DFT results

formula, space group, case, functional, result
rhombohedral Mg4Pt2Ag intermetallic, R-3m, "Ni atom occupying an Ag lattice site (Ni_Ag), 1 out of 4", r2SCAN, substitutional energy 0.43 eV
monoclinic Sb4Te3, C2/m, "Mn atom occupying a Sb lattice site (Mn_Sb) (site 4 of 4), 1 out of 24", PBEsol+DMFT, largest long-lived d-shell local moment in the paramagnetic state 4.746 μB; max. instantaneous d moment 4.775 μB
tetragonal AuAgIn intermetallic, I4mm, "(110) surface, 11.2 Å thick", LDA, electronic density of states near the Fermi level (within about 0.2 eV) 0.248 states/eV per atom
MoNbS3Se, -, "Br atom occupying a Se lattice site (Br_Se) in a sheet, 1 out of 6", r2SCAN, a-axis lattice constant 3.314 Å; b-axis lattice constant 5.743 Å; thickness excluding van der Waals radii 3.351 Å; average nearest-neighbor distance at the 3-coordinate dopant site 2.661 Å; change in the in-plane area per atom -0.015 %